Y6SbAs2Se3 (C2/m, monoclinic)
functional: r2SCAN+rVV10
DOS at E_F with SOC: 0.34 per eV per atom

Pd3Pt2Ga2 (C2/m, monoclinic)
functional: DFT (r2SCAN)
DOS at E_F with SOC: 0.47 per eV per atom

Rb2U2ZrSe6 (C2/m)
functional: r2SCAN+rVV10
DOS at E_F with SOC: 0.14 per eV per atom

CaNi5Sn3 (Cmcm, orthorhombic)
functional: DFT (r2SCAN)
DOS at E_F with SOC: 0.58 per eV per atom

Y5BiTe4 (Immm)
functional: r2SCAN+rVV10
DOS at E_F with SOC: 0.52 per eV per atom

EuY2UN4 (P21/m, monoclinic)
functional: DFT (r2SCAN)
DOS at E_F with SOC: 0.50 per eV per atom

Y3IrPdAl2Sn2 (Amm2, orthorhombic)
functional: DFT (r2SCAN)
DOS at E_F with SOC: 0.41 per eV per atom

Ti2IrPt (P4/mmm, tetragonal)
functional: DFT (r2SCAN)
DOS at E_F with SOC: 0.71 per eV per atom
cohesive energy E_c including the spin-orbit interaction: 6.15 eV/atom

Ca2MgIr4P3 (P-4m2, tetragonal)
functional: DFT (r2SCAN)
DOS at E_F with SOC: 0.34 per eV per atom
cohesive energy E_c including the spin-orbit interaction: 4.99 eV/atom

LaIrGe (Pnma, orthorhombic)
functional: DFT (r2SCAN)
DOS at E_F with SOC: 0.53 per eV per atom

MoNiPt2 (Pmmn, orthorhombic)
functional: DFT (r2SCAN)
DOS at E_F with SOC: 0.87 per eV per atom

Mn5Pd4Pt (Pmmm, orthorhombic)
functional: DFT (r2SCAN)
DOS at E_F with SOC: 0.11 per eV per atom

Ca3Pt2Bi3 (Cmcm, orthorhombic)
functional: r2SCAN+rVV10
DOS at E_F with SOC: 0.28 per eV per atom

Hf3Ti2Zn3 (Immm, orthorhombic)
functional: DFT (r2SCAN)
DOS at E_F with SOC: 0.51 per eV per atom
cohesive energy E_c including the spin-orbit interaction: 4.15 eV/atom

TlCu2Te2 (I4/mmm, tetragonal)
functional: DFT (r2SCAN)
DOS at E_F with SOC: 0.35 per eV per atom

Zr2VIr3 (P63/mmc, hexagonal)
functional: DFT (r2SCAN)
DOS at E_F with SOC: 0.93 per eV per atom
cohesive energy E_c including the spin-orbit interaction: 6.70 eV/atom

LiNpZrSe4 (Imma, orthorhombic)
functional: r2SCAN+rVV10
DOS at E_F with SOC: 0.13 per eV per atom

Hf6Co5Pt (Cmmm)
functional: DFT (r2SCAN)
DOS at E_F with SOC: 0.49 per eV per atom
cohesive energy E_c including the spin-orbit interaction: 5.89 eV/atom

Sr2PdPtAl4 (Amm2, orthorhombic)
functional: DFT (r2SCAN)
DOS at E_F with SOC: 0.44 per eV per atom

YIr3Ge2 (P6/mmm)
functional: DFT (r2SCAN)
DOS at E_F with SOC: 0.25 per eV per atom

CaMg5Sn6 (C2/m, monoclinic)
functional: DFT (r2SCAN)
DOS at E_F with SOC: 0.26 per eV per atom

Mg3Pd2PtZn3 (P-62m, hexagonal)
functional: DFT (r2SCAN)
DOS at E_F with SOC: 0.35 per eV per atom

NiSiTe (Pca21, orthorhombic)
functional: DFT (r2SCAN)
DOS at E_F with SOC: 0.11 per eV per atom

HfNbB4 (P6/mmm)
functional: DFT (r2SCAN)
DOS at E_F with SOC: 0.22 per eV per atom
cohesive energy E_c including the spin-orbit interaction: 7.10 eV/atom

Na3Np3PuS8 (R-3m, rhombohedral)
functional: DFT (r2SCAN)
DOS at E_F with SOC: 0.45 per eV per atom

AgIrTe4 (P2/m)
functional: r2SCAN+rVV10
DOS at E_F with SOC: 0.31 per eV per atom

La4GaBiO (Cmcm, orthorhombic)
functional: r2SCAN+rVV10
DOS at E_F with SOC: 0.64 per eV per atom

La2Ga2Sn (P4/mbm)
functional: DFT (r2SCAN)
DOS at E_F with SOC: 0.39 per eV per atom

Ho4IrIn (F-43m)
functional: DFT (r2SCAN)
DOS at E_F with SOC: 0.54 per eV per atom

Ni2RhPt9 (P4/mmm, tetragonal)
functional: DFT (r2SCAN)
DOS at E_F with SOC: 1.24 per eV per atom
cohesive energy E_c including the spin-orbit interaction: 5.12 eV/atom

CdSnBi2 (Fm-3m)
functional: r2SCAN+rVV10
DOS at E_F with SOC: 0.58 per eV per atom

LaAuZn11 (C2/m)
functional: DFT (r2SCAN)
DOS at E_F with SOC: 0.25 per eV per atom